Computed values

crystal & case & functional & remark & result \\
\hline
SiMe3(NMe2) adsorbed on bare GaAs(110) & adsorbed without dissociation, 0.74/nm² & RPBE-D3//r2SCAN+rVV10 & the same calculation in r2SCAN+rVV10 missed its lab check & adsorption energy (negative if bound) -0.76 eV \\
SiMe3Cl adsorbed on 4H-SiC(0001), with one H on each top Si atom & adsorbed without dissociation, 1.02/nm² & r2SCAN+rVV10 & not checked against measurements & adsorption energy (negative if bound) -0.28 eV \\
(2,4-dimethylpentadienyl)(ethylcyclopentadienyl)ruthenium adsorbed on bare RuAl(110) & adsorbed without dissociation, 1.00/nm² & rev-vdW-DF2 & the same calculation in r2SCAN+rVV10 missed its lab check; partly dissociated, with a bond stretched by over 18% & adsorption energy (negative if bound) -2.57 eV \\
SiMe3Cl adsorbed on α-quartz SiO2(0001) with 9.7 geminal silanols per nm² & coverage 0.70 per nm², intact & HSE06-D3//r2SCAN+rVV10 & the same calculation in r2SCAN+rVV10 missed its lab check & adsorption energy (negative if bound) -0.40 eV \\
atomic F adsorbed on Rh(111) precovered with 15.9 Si per nm² & 1.01 nm² cell & optB88-vdW//rev-vdW-DF2 & the same calculation in rev-vdW-DF2 missed its lab check on clean surfaces & adsorption energy (negative if bound) -4.69 eV; change in adsorption energy from the clean surface (positive if weaker) -0.95 eV \\
adsorbed cyclopentadiene (C5H6) on Ir(111) & - & rev-vdW-DF2 & this method missed its lab check & adsorption energy (negative if bound) -2.48 eV; formation energy (against CH4(g) and H2(g)) 3.52 eV \\
Ru(EtCp)2 adsorbed on Ru(10-15) precovered with 1.2 (EtCp) per nm² & periodic surface cell of 1.69 square nanometres & r2SCAN+rVV10//rev-vdW-DF2 & the same calculation in rev-vdW-DF2 missed its lab check on clean surfaces; an adsorbed state may be short-lived & adsorption energy (negative if bound) -2.60 eV; change in adsorption energy from the clean surface (positive if weaker) 1.04 eV \\
AlH3(N(CH3)3) adsorbed on Al/Sc-terminated Al3Sc(111) precovered with 6.9 Cl per nm² & 1.16 nm² cell & optB88-vdW//rev-vdW-DF2 & the same calculation in rev-vdW-DF2 missed its lab check on clean surfaces; an adsorbed state may be short-lived; it may split as it lands & adsorption energy (negative if bound) -1.30 eV; change in adsorption energy from the clean surface (positive if weaker) 0.20 eV \\
adsorbed WO$_{2}$I$_{2}$ on W(110) & - & RPBE//rev-vdW-DF2 & the same calculation in rev-vdW-DF2 missed its lab check; some starts fell apart, so it may be short-lived & adsorption energy (negative if bound) -3.49 eV; formation energy (against W(s), HI(g), H2O(g) and H2(g)) -4.47 eV \\
HF adsorbed on fluorinated rutile SnO$_{2}$(110) with 4.7 terminal and 4.7 bridging F per nm² & adsorbed without dissociation, 0.78/nm² & rev-vdW-DF2//r2SCAN+rVV10 & not checked against measurements; depends on the slab's thickness & adsorption energy (negative if bound) -0.34 eV \\
SiI$_{2}$ on the Co/Si-terminated (110) surface of CoSi$_{2}$ & - & optB88-vdW//rev-vdW-DF2 & the same calculation in rev-vdW-DF2 missed its lab check; an adsorbate has partly split & adsorption energy (negative if bound) -2.58 eV; formation energy (against HI(g), SiH4(g) and H2(g)) -2.70 eV \\
acetic acid adsorbed on hydroxylated monoclinic HfO2(-111), with 2.3 terminal OH, 2.3 bridging OH and 2.3 H2O per nm² & adsorbed without dissociation, 0.76/nm² & ωB97M-V//r2SCAN+rVV10 & not checked against measurements; at best metastable, as a reacted form is lower in r2SCAN+rVV10 & adsorption energy (negative if bound) -1.45 eV \\